Computed values

At the PET-OMat-S (machine-learned potential) level, HgZn3Se3Te [P3m1] shows a lowest optical-branch frequency at the BZ center (negative for an imaginary mode) of 22.85 cm-1.

At the PET-OMat-S (machine-learned potential) level, Al3NiPt [P3m1] shows a lowest optical-branch frequency at the BZ center (negative for an imaginary mode) of 142.1 cm-1.

According to rVV10, Fe3SnTe2 [P63/mmc] has a lowest optical-branch frequency at the BZ center (negative for an imaginary mode) of 19.77 cm-1.

According to PET-OMAD-S+D3(BJ) (machine-learned potential), C16H6Cl2N4 [P21/c] (under 1 GPa pressure) has a lowest optical-branch frequency at the BZ center (negative for an imaginary mode) of 21.68 cm-1.

At the PET-OMat-S (machine-learned potential) level, Ta2TiVC3 [Cm] shows a lowest optical-branch frequency at the BZ center (negative for an imaginary mode) of 140.4 cm-1.

At the rVV10 level, Si2HCl5 [P21/c] (under 1 GPa pressure) shows a lowest optical-branch frequency at the BZ center (negative for an imaginary mode) of 19.72 cm-1.

At the PET-OMAD-S (machine-learned potential) level, Mg2Hg3S5 [I-4m2] shows a lowest optical-branch frequency at the BZ center (negative for an imaginary mode) of 23.51 cm-1.

According to SevenNet-0 (machine-learned potential), Mn7LiCu4 [Pmm2] has a lowest optical-branch frequency at the BZ center (negative for an imaginary mode) of 65.15 cm-1.

According to SevenNet-l3i5 (machine-learned potential), MoCrPt6 [P4/mmm] has a lowest optical-branch frequency at the BZ center (negative for an imaginary mode) of 69.37 cm-1.

According to PBEsol, Pb3H4Br2 [P-3m1] has a lowest optical-branch frequency at the BZ center (negative for an imaginary mode) of -327.9 cm-1.

According to GAM, GaAl3P4 [Pmm2] has a lowest optical-branch frequency at the BZ center (negative for an imaginary mode) of 103.8 cm-1, a relative permittivity ε_r (electronic contribution, averaged over directions) of 7.802 and an orientationally averaged refractive index in the long-wavelength limit of 2.793.

At the MACE-MPA-0 (machine-learned potential) level, LaYP2 [R-3m] shows a lowest optical-branch frequency at the BZ center (negative for an imaginary mode) of 108.8 cm-1.